formula	functional	remark	result
splitting of surface-bound HBr into adsorbed bromine and hydrogen atoms on Mo(110)	optB88-vdW//rev-vdW-DF2	the same calculation in rev-vdW-DF2 missed its lab check; the saddle is mainly another motion than the bond's breaking	forward barrier Ea,fwd, referenced to the adsorbed reactant 0.06 eV; apparent activation energy relative to the gas-phase reactant -0.45 eV
surface reaction RuO(CH2CHCHCH2)_ads → RuO_ads + CH2CHCHCH2_ads over Ru(10-11)	optB88-vdW//rev-vdW-DF2	the same calculation in rev-vdW-DF2 missed its lab check	forward barrier Ea,fwd, referenced to the adsorbed reactant 0.95 eV